Simulation summary

At the HISS level, Hf-site In near the a-HfO<sub>2</sub>/a-InGaZnO<sub>4</sub> interface (layer: amorphous HfO<sub>2</sub>, distance from interface 1: 0.4 Å, bonded atoms: 6 O) (remark: one site in one model; shallow levels aren't counted; includes a wider rearrangement of the stack) shows an equilibrium charge state for E<sub>F</sub> = E<sub>VBM</sub> of a-InGaZnO<sub>4</sub> of 1 e and a stable charge state with the Fermi level at the conduction band minimum of a-InGaZnO<sub>4</sub> of -1 e.
According to HSE06, an O vacancy with added NH near the interface of amorphous SiO2 on amorphous InGaZnO4 (0.7 Å into the amorphous InGaZnO4 from interface 2) (remark: one site in one model; shallow levels aren't counted) has an equilibrium charge state for E<sub>F</sub> = E<sub>VBM</sub> of a-InGaZnO<sub>4</sub> of 2 e and a stable charge state with the Fermi level at the conduction band minimum of a-InGaZnO<sub>4</sub> of 0.00 e.
According to HSE06, O-site C with added F close to the a-Al<sub>2</sub>O<sub>3</sub>/a-InGaZnO<sub>4</sub> interface (2.8 Å into the a-InGaZnO<sub>4</sub> from interface 1) (remark: one site in one model; shallow levels aren't counted; includes a wider rearrangement of the stack) has an equilibrium charge state for E<sub>F</sub> = E<sub>VBM</sub> of a-InGaZnO<sub>4</sub> of 5 e.